A pair made of Al replacing Hf and W replacing Hf (Al_Hf–W_Hf) in m-HfO2 (charge -1, spin 1, about C1 symmetry, nucleus: W with 7 O at 2.04 to 2.20 Å, part of the defect and with the most spin) was studied in PBEsol on HSE06 geometries, where its net spin on the atom (in its Voronoi cell) equals 1.380 electrons.